Au2SnBi(100) slab (space group Pmmn), film 11.0 angstroms in thickness; r²SCAN; WF 4.4 eV
LiTaRuSi (space group F-43m), neutral Si vacancy, 32-atom cell, from the pure elements; MACE-MPA-0 (machine-learned potential); defect formation enthalpy ΔHf 3.6 eV
MnPt7Si2 (space group I4/mmm); r²SCAN (remark: not the ground state); formation energy from the elements -0.7 eV per atom
Zr5Al2Sb (space group Fmmm), neutral Al vacancy, 32-site supercell, all Δμ = 0 relative to the elemental phases; PBEsol; defect formation enthalpy ΔHf 2.5 eV
Y6PtIn2 (space group P-62m), neutral In vacancy, periodic cell with 27 atoms; r²SCAN; mean radial shift ⟨Δr⟩ of the defect's first neighbours (negative if inward) -0.098 Å; largest host-atom relaxation distance 0.381 Å
GeS2 (space group P42/nmc), Sn substituting for S, 1 in 16; PBEsol+D3 (remark: doubtful: it includes the strain energy of another functional's geometry); energy of substitution 1.2 eV
Ir3PtGa4 (space group P4/mmm); HSE06; theoretical electronic band gap 0.0 eV
LiBa2CuP2 (space group P-6m2); HLE16; theoretical electronic band gap 1.3 eV
L21 NbRu2Al, Mg atom occupying an Al lattice site, 1 out of 8; PBEsol; DOS within ~0.4 eV of EF 0.273 states/eV per atom
CaAuAl4Ge2 (space group R-3m); r2SCAN+SOC; DOS within ~0.4 eV of EF 0.191 states/eV per atom
Mg2AgF5 (space group Cmcm), Br atom occupying a F lattice site (site 3 of 3), 1 out of 30; r2SCAN+rVV10 (remark: doubtful: it includes the strain energy of another functional's geometry); energy of substitution 3.3 eV
TiFe4Zn (space group F-43m); r²SCAN (remark: doubtful); DOS within ~0.4 eV of EF 0.763 states/eV per atom; spin polarization around the Fermi energy -44.13 %; maximum local spin moment 2.429 Bohr magnetons
MgAg3, (0001) film, about 7 Å thick, with Cu for the outermost Ag; HSE06 (remark: doubtful); DOS within ~0.2 eV of EF 0.547 states/eV per atom
In4PAs2Sb(100) slab (space group I-42m), film 12.3 angstroms in thickness; r²SCAN; theoretical electronic band gap 0.0 eV
MnAg3Pt5 (space group Imm2); PBEsol; total magnetic moment per atom 0.5 μB per atom
Al2W5 (space group R-3m); HSEsol; DOS within ~0.4 eV of EF 0.513 states/eV per atom